Computed values

the surface reaction CH2C(C)C(CH)CH2_ads → CH2C(C)C(C)CH2_ads + H_ads on single-crystal Ru(10-15) was studied in optB88-vdW//rev-vdW-DF2 (remark: the same calculation in rev-vdW-DF2 missed its lab check), where its activation barrier from the adsorbed reactant equals 0.42 eV.